crystal; case; functional; remark; initial-state ΔBE(O 1s) vs. the O mean in the defect-free film [eV]; initial-state O 1s core-level shift (CLS) from the same atom's binding energy in the pristine structure [eV]
amorphous InGaZnO4; "O atom (of a hydroxyl; neighbours Ga at 1.92 Å (which has 4 O), Zn at 2.16 Å (5 O); H at 0.975 Å; 0.97 Å from the defect) at interstitial H (charge +1; as a hydroxyl; nearest metals Ga at 2.3 Å, Zn at 2.4 Å, Zn at 2.6 Å, In at 2.8 Å and In at 2.8 Å)"; r²SCAN; "not checked against measurements; a learned potential made the glass; includes a lasting rearrangement of the glass; without the cell's charged background, about 0.2 eV higher per unit of positive charge; with the core hole its sign may differ"; 0.54; 0.87